Calculated properties

| Crystal | Symmetry | Method | Largest local d moment surviving at long times in the paramagnet [μB] | Maximum instantaneous local moment of a d shell [μB] |
|---|---|---|---|---|
| FeIn$_{2}$Se$_{4}$ | I$\bar{4}$2m, tetragonal | PBEsol+DMFT | 3.386 | 3.453 |